DFT results

Task: estimate the HSE06-D3(BJ)//r²SCAN+rVV10 result for tricarbonyl(trimethylenemethane)ruthenium adsorbed on a full inhibitor layer of aniline (bound by aniline + OH* → C6H6N* + H2O; 3.6 per nm²), less one molecule per cell, on wurtzite CoO(0001) with 5.7 bridging OH per nm² (a model of cobalt's native oxide) (1.40 nm² cell) (remark: not checked against measurements).
Answer: energy of molecular adsorption, with negative values meaning bound -0.75 eV

Q: What does transition-state theory on r²SCAN+rVV10 give for the reaction Cu(dmap)2 → Cu(dmap)* + dmap* (Cu(dmap)2 = bis(1-dimethylamino-2-propoxo)copper) at a full inhibitor layer of aniline (bound by aniline → C6H6N* + ½ H2; 4.5 per nm²) on bare TiN(100) surface (1.78 nm² cell, gas at 10 Pa) (remark: not checked against measurements; a surface atom is drawn up, over an unknown barrier; from a constrained structure, not a true saddle; its electronic state is in doubt; with estimated vibrations)?
A: The Arrhenius activation energy of the surface reaction starting from the adsorbed state at 250 °C is 4.62 eV and the lg(k/s⁻¹) for the reaction starting from the adsorbed state, 250 °C is -32.1.

Q: What does transition-state theory on optB88-vdW//r²SCAN+rVV10 give for the reaction O-H* + Hf(MeCp)2Me(OMe) → O-Hf(MeCp)2Me* + MeOH (Hf(MeCp)2Me(OMe) = methoxo(methyl)bis(methylcyclopentadienyl)hafnium) on alpha-cristobalite SiO₂(101) with 4.9 surface hydroxyls per nm² present as single silanols (1.63 nm² cell, gas at 10 Pa) (remark: r2SCAN+rVV10 missed its lab check on sticking probabilities)?
A: The common logarithm of the net per-site reaction rate in s⁻¹ at 150 °C, competition from other reactions ignored is 4.1, the common logarithm of the net per-site reaction rate in s⁻¹ at 250 °C, competition from other reactions ignored is 3.9, the common logarithm of the net per-site reaction rate in s⁻¹ at 350 °C, competition from other reactions ignored is 2.8 and the common logarithm of the net per-site reaction rate in s⁻¹ at 450 °C, competition from other reactions ignored is 1.8.

Task: estimate the transition-state theory on optB88-vdW//r²SCAN+rVV10 result for MoO2Cl2 adsorbed on a full inhibitor layer of pinacolborane (bound by HBpin + H* → BC6H12O2* + H2; 2.7 per nm²) on amorphous Al₂O₃ with 7.2×10¹⁴ OH/cm² (1.11 nm² cell, gas at 10 Pa) (remark: not checked against measurements; one patch of a glass that a learned potential made; the slab has a lower form; with estimated vibrations).
Answer: log10 of the equilibrium fractional coverage by the intact molecule at 400 °C, ignoring reactions -7.6

Task: estimate the r²SCAN+rVV10 result for the reaction O-H* + Mo(MeCp)(CO)2(NO) → O-Mo(CO)2(NO)* + MeCpH (Mo(MeCp)(CO)2(NO) = dicarbonyl(methylcyclopentadienyl)(nitrosyl)molybdenum) on amorphous Ta2O5 with 4.7 OH per nm² (1.27 nm² cell) (remark: not checked against measurements; one patch of a glass that a learned potential made; the slab has a lower form).
Answer: reaction energy to the fully separated products, referenced to the separated reactants -0.39 eV and ΔE, separated reactants → separated products, annealed surface -0.67 eV

Task: estimate the transition-state theory on rev-vdW-DF2//r²SCAN+rVV10 result for the reaction MoO2Cl2 → MoO2Cl* + Cl* at a full inhibitor layer of (dimethylamino)trimethylsilane (bound by SiMe3(NMe2) + F* → C2H6N* + SiC3H9F; 2.5 per nm²), less one molecule per cell, on amorphous HfO₂ slab terminated by 6.7 F per nm² (1.19 nm² cell, gas at 10 Pa) (remark: not checked against measurements; one patch of a glass that a learned potential made; the slab has a lower form; with estimated vibrations).
Answer: lg(k/s⁻¹) for the reaction starting from the adsorbed state, 400 °C 6.4

Q: What does transition-state theory on optB88-vdW//r²SCAN+rVV10 give for the reaction MoF6 → MoF5* + F* at a full inhibitor layer of acetylacetone (enol) (bound by Hacac → C5H7O2* + ½ H2; 3.3 per nm²) on clean Mo(110) (1.54 nm² cell, gas at 10 Pa) (remark: not checked against measurements; a product has no bond to the surface, and might desorb; each molecule is taken to wait as the bound ion; the adsorbed precursor is ionized, so this holds only at about one per cell; the product can fall back, so it assumes a further step that takes 1 s; with estimated vibrations)?
A: The common logarithm of the net per-site reaction rate in s⁻¹ at 250 °C, competition from other reactions ignored is -5.2, the common logarithm of the net per-site reaction rate in s⁻¹ at 400 °C, competition from other reactions ignored is -2.8 and the common logarithm of the net per-site reaction rate in s⁻¹ at 550 °C, competition from other reactions ignored is -4.3.

Task: estimate the r²SCAN+rVV10 result for the reaction [C4H9S]* + MoF6 → F* + [C4H9S]MoF5* at a full inhibitor layer of butanethiol (bound by BuSH → C4H9S* + ½ H2; 6.1 per nm²) on clean W(110) (1.48 nm² cell) (remark: not checked against measurements).
Answer: reaction energy from the separated reactants to the adsorbed products -0.94 eV and reaction energy to the fully separated products, referenced to the separated reactants 1.80 eV

Q: What does transition-state theory on rev-vdW-DF2//r²SCAN+rVV10 give for the reaction HfCl4 → HfCl3* + Cl* at a full inhibitor layer of imidazole (bound by imidazole → C3H3N2* + ½ H2; 6.1 per nm²), less one molecule per cell, on clean Cu(111) (1.48 nm² cell, gas at 10 Pa) (remark: not checked against measurements; the product can fall back, so it assumes a further step that takes 1 s; with estimated vibrations)?
A: The common logarithm of the net per-site reaction rate in s⁻¹ at 150 °C, competition from other reactions ignored is -20.8, the common logarithm of the net per-site reaction rate in s⁻¹ at 250 °C, competition from other reactions ignored is -19.1 and the common logarithm of the net per-site reaction rate in s⁻¹ at 350 °C, competition from other reactions ignored is -18.0.

Task: estimate the transition-state theory on rev-vdW-DF2//r²SCAN+rVV10 result for tetrakis(dimethylamido)hafnium adsorbed on a full inhibitor layer of (dimethylamino)trimethylsilane (bound by SiMe3(NMe2) → SiC5H14N* + ½ H2; 1.9 per nm²), less one molecule per cell, on bare cubic TaN(100), distorted (1.54 nm² cell, gas at 10 Pa) (remark: not checked against measurements; its electronic state is in doubt; the ideal slab's distortion is peculiar to this cell; with estimated vibrations).
Answer: log10 of the equilibrium fractional coverage by the intact molecule at 250 °C, ignoring reactions -11.4

Q: What does r²SCAN+rVV10 give for the reaction N-H* + HfCl4 → N-HfCl3* + HCl on (0001) face of beta-Si₃N₄ with a mixed termination of 6.0 Cl and 6.0 NH per square nanometre (1.50 nm² cell)?
A: The d_TS(H–Cl) of the bond formed in the reaction is 1.35 Å, the d_TS(Hf–N) of the bond formed in the reaction is 2.78 Å, the d_TS(N–H) of the bond cleaved in the reaction is 1.95 Å and the lower bound on the imaginary frequency of the transition state is 238 cm⁻¹.

Q: What does transition-state theory on optB88-vdW//r²SCAN+rVV10 give for the reaction Ru(EtCp)2 → C14H17Ru* + H* (by C-H scission; Ru(EtCp)2 = bis(ethylcyclopentadienyl)ruthenium) at a full inhibitor layer of benzenethiol (bound by PhSH → C6H5S* + ½ H2; 1.9 per nm²) on bare Ru(0001) (1.57 nm² cell, gas at 10 Pa) (remark: not checked against measurements; assumes that the H is carried off; the inhibitors move aside, over an unknown barrier; with estimated vibrations)?
A: The common logarithm of the net per-site reaction rate in s⁻¹ at 150 °C, competition from other reactions ignored is -2.5, the common logarithm of the net per-site reaction rate in s⁻¹ at 250 °C, competition from other reactions ignored is -2.4 and the common logarithm of the net per-site reaction rate in s⁻¹ at 350 °C, competition from other reactions ignored is -2.2.

Q: What does r²SCAN+rVV10 give for MoOCl4 adsorbed on hexagonal La₂O₃(0001) surface with a hydroxyl density of 10.0 OH/nm² (1.20 nm² cell) (remark: includes a surface proton's move; the adsorbed molecule has a nearly broken bond; the slab has a lower form; the surface has many forms, and lower ones may exist)?
A: The minimum interatomic distance between Mo of the adsorbed molecule and O of the substrate surface is 1.77 Å, the minimum interatomic distance between Cl of the adsorbed molecule and La of the substrate surface is 3.09 Å, the minimum interatomic distance between Cl of the adsorbed molecule and H of the substrate surface is 2.11 Å, the relative lengthening of the molecule's most elongated Mo-Cl bond upon adsorption is 24 % and the net Bader charge on the adsorbed molecule is -0.66 e.

Task: estimate the r²SCAN+rVV10 result for (1,3-cyclohexadiene)(p-cymene)ruthenium adsorbed on amorphous MoO₃, OH coverage 4.1 nm⁻² (native MoOx model) (1.46 nm² cell) (remark: one patch of a glass that a learned potential made).
Answer: change in surface dipole moment per simulation cell upon adsorption (positive when its positive end faces outward) 1.83 e Å, zero-point energy correction to the adsorption energy 0.11 eV and harmonic adsorption entropy at 250 °C and 1 bar -208 J/(mol K)

Task: estimate the rev-vdW-DF2//r²SCAN+rVV10 result for the reaction O-H* + MoF6 → O-MoF5* + HF (with that O pulled off the surface in the product's settled form) on amorphous InGaZnO4 with 6.9 OH per nm² (1.16 nm² cell) (remark: not checked against measurements; one patch of a glass that a learned potential made; other bonds change too; the slab has a lower form).
Answer: reaction energy from the separated reactants to the adsorbed products -1.32 eV, reaction energy to the fully separated products, referenced to the separated reactants -0.42 eV and ΔE_des (gaseous product) 0.90 eV

Q: What does transition-state theory on rev-vdW-DF2//r²SCAN+rVV10 give for the reaction C2H5O* + H2O → EtOH + OH* at a full inhibitor layer of ethanol (bound by EtOH → C2H5O* + ½ H2; 5.4 per nm²) on clean Co(0001) (1.47 nm² cell, gas at 10 Pa) (remark: r2SCAN+rVV10 missed its lab check on layers' densities and losses; includes a rearrangement of the surface; the loss may only thin the layer; the top comes before the co-reactant splits)?
A: The common logarithm of the net per-site reaction rate in s⁻¹ at 150 °C, competition from other reactions ignored is -2.8, the common logarithm of the net per-site reaction rate in s⁻¹ at 250 °C, competition from other reactions ignored is -2.2, the common logarithm of the net per-site reaction rate in s⁻¹ at 350 °C, competition from other reactions ignored is -1.7 and the common logarithm of the net per-site reaction rate in s⁻¹ at 450 °C, competition from other reactions ignored is -1.4.